Al4CuIrNi2 (Pmm2, orthorhombic) | HSE06 (remark: doubtful: it includes the strain energy of another functional's geometry) | formation energy: -0.71 eV atom⁻¹
AsMgN4P (Cc, monoclinic) | LDA (remark: doubtful: it includes the strain energy of another functional's geometry) | formation energy: -0.45 eV atom⁻¹
TiS (P-6m2) | PBEsol | formation energy: -1.66 eV atom⁻¹; vs expt.: TiS (NiAs type, P63/mmc): formation enthalpy -271.96 kJ/mol (298 K)
C2KO2 (C2/m, monoclinic) | LDA (remark: doubtful: it includes the strain energy of another functional's geometry) | formation energy: -1.20 eV atom⁻¹
ordered Sr0.5Ca0.5Cl (R-3m, rhombohedral) | HSE06 | formation energy: -1.79 eV atom⁻¹
AsC2Ti3 (P63/mmc, hexagonal) | PET-OMat-S (machine-learned potential) | formation energy: -0.94 eV atom⁻¹
F6MgNaRb2 (Fm-3m, cubic) | mBEEF | formation energy: -2.94 eV atom⁻¹
WPtMo2S8 (P-6m2) | rVV10 | formation energy: -0.65 eV atom⁻¹
ordered Sc0.75Al0.25N (Cmmm, orthorhombic) | r²SCAN | formation energy: -1.94 eV atom⁻¹
B6HfTi2 (P6/mmm, hexagonal) | MS2 | formation energy: -1.03 eV atom⁻¹
Al2CrN3Y6 (C2/m, monoclinic) | PBEsol (remark: not the ground state) | formation energy: -0.83 eV atom⁻¹
ordered In0.5Ga0.5F3 (R-3, rhombohedral) | PBEsol | formation energy: -2.57 eV atom⁻¹
tetragonal calcium tungstate | HSE06 (remark: doubtful: it includes the strain energy of another functional's geometry) | formation energy: -2.67 eV atom⁻¹; vs expt.: formation enthalpy -1645.2 kJ/mol (scheelite, 298 K)
ordered AlTeCl0.5Br0.5 (Cm, monoclinic) | PBEsol+D3(BJ)-ATM | formation energy: -0.82 eV atom⁻¹
WRu (Pmma) | MS-PBEl | formation energy: 0.07 eV atom⁻¹
BIn3P4 (P-4m2, tetragonal) | r²SCAN | formation energy: -0.10 eV atom⁻¹
HfIr6Pt3Zr2 (C2/m, monoclinic) | r²SCAN | formation energy: -0.91 eV atom⁻¹
InOSr3 (Pm-3m, cubic) | r²SCAN | formation energy: -1.46 eV atom⁻¹
V2Ir3Al (P4/mmm) | LAK | formation energy: -0.77 eV atom⁻¹
Fe2Pt (Fd-3m, cubic) | HSE06 (remark: doubtful) | formation energy: -0.27 eV atom⁻¹
F6HgLiNa (P312, trigonal) | HSE06 | formation energy: -1.61 eV atom⁻¹
ordered In1.5Ga0.5SSe2 (P1, triclinic) | SevenNet-0+D3(BJ) (machine-learned potential) | formation energy: -0.56 eV atom⁻¹
CdPd2Zn6 (P-62m, hexagonal) | HSE06 (remark: doubtful: it includes the strain energy of another functional's geometry) | formation energy: -0.27 eV atom⁻¹
LiVOsGe (F-43m) | PBEsol | formation energy: -0.33 eV atom⁻¹